First-principles data

In3Ga12Sn (space group P4/mmm)
functional: r2SCAN meta-GGA
ε2^inter(3 eV): 6.5
ε2^inter(5 eV): 1.4

Ga2Ru3Mn (space group No. 65)
functional: r2SCAN meta-GGA
ε2^inter(3 eV): 22
ε2^inter(5 eV): 8.1

Pd2NiTe2 (space group No. 72)
functional: r2SCAN meta-GGA
ε2^inter(3 eV): 8.7
ε2^inter(5 eV): 6.7

NiGdP (space group No. 194)
functional: r2SCAN meta-GGA
ε2^inter(0.5 eV): 26
ε2^inter(0.75 eV): 11
ε2^inter(1 eV): 11
ε2^inter(1.25 eV): 17
ε2^inter(1.5 eV): 17
ε2^inter(2 eV): 11

Al2Cu8Ge (space group No. 12)
functional: r2SCAN meta-GGA
ε2^inter(0.5 eV): 95
ε2^inter(0.75 eV): 40
ε2^inter(1 eV): 24
ε2^inter(1.25 eV): 18
ε2^inter(1.5 eV): 13
ε2^inter(2 eV): 12

HfTa3Mn4 (space group P4/mmm)
functional: r2SCAN meta-GGA
ε2^inter(0.5 eV): 21
ε2^inter(0.75 eV): 15
ε2^inter(1 eV): 13
ε2^inter(1.25 eV): 12
ε2^inter(1.5 eV): 18
ε2^inter(2 eV): 32

Ru2NiYB (space group No. 123)
functional: r2SCAN meta-GGA
ε2^inter(3 eV): 18
ε2^inter(5 eV): 10

ZnZr5Ge3 (space group No. 193)
functional: r2SCAN meta-GGA
ε2^inter(0.5 eV): 58
ε2^inter(0.75 eV): 25
ε2^inter(1 eV): 19
ε2^inter(1.25 eV): 21
ε2^inter(1.5 eV): 20
ε2^inter(2 eV): 17

Ga3CoBa (space group No. 221)
functional: r2SCAN meta-GGA
ε2^inter(0.5 eV): 38
ε2^inter(0.75 eV): 27
ε2^inter(1 eV): 23
ε2^inter(1.25 eV): 24
ε2^inter(1.5 eV): 21
ε2^inter(2 eV): 22

InZn16Sc2 (space group No. 160)
functional: r2SCAN meta-GGA
ε2^inter(3 eV): 25
ε2^inter(5 eV): 4.5

MgTi3N (space group Cmcm)
functional: r2SCAN meta-GGA
ε2^inter(3 eV): 10
ε2^inter(5 eV): 8.0

RuNiY2 (space group No. 225)
functional: r2SCAN meta-GGA
ε2^inter(3 eV): 13
ε2^inter(5 eV): 8.9

AmN (space group Fm-3m)
functional: r2SCAN meta-GGA
ε2^inter(3 eV): 6.1
ε2^inter(5 eV): 3.3

Zr6Ru5Pd (space group Immm)
functional: r2SCAN meta-GGA
ε2^inter(0.5 eV): 83
ε2^inter(0.75 eV): 53
ε2^inter(1 eV): 35
ε2^inter(1.25 eV): 28
ε2^inter(1.5 eV): 23
ε2^inter(2 eV): 18

YScIn2 (space group Fm-3m)
functional: r2SCAN meta-GGA
ε2^inter(0.5 eV): 26
ε2^inter(0.75 eV): 24
ε2^inter(1 eV): 40
ε2^inter(1.25 eV): 41
ε2^inter(1.5 eV): 31
ε2^inter(2 eV): 23

hexagonal ReB2
functional: r2SCAN meta-GGA
ε2^inter(0.5 eV): 2.4
ε2^inter(0.75 eV): 1.2
ε2^inter(1 eV): 0.67
ε2^inter(1.25 eV): 0.62
ε2^inter(1.5 eV): 1.1
ε2^inter(2 eV): 7.2